| Formula | System | Method | Remark | Result |
|---|---|---|---|---|
| N on O's site in amorphous InGaZnO4 of low density (5.53 g/cm³) | at an O site originally bonded to Ga at 1.88 Å, Zn at 1.96 Å, Zn at 2.03 Å, Zn at 2.12 Å | HISS | a learned potential made the glass; not checked against measurements, and a related check on crystals missed; a single hole may be bound too weakly; one site in one model; includes a lasting rearrangement of the glass | effective U of the defect -0.56 eV |
| F⁻ production by DEA to gas-phase YF2 with YF as the neutral fragment | - | B2GP-PLYP-D3(BJ)//ωB97X-D3(BJ) | not checked against measurements | thermochemical threshold E_th(0 K) 2.91 eV |